crystal; space group; theory; calculated band gap [eV]
Bi1 Gd1 O4; C2/c; HSE; 2.2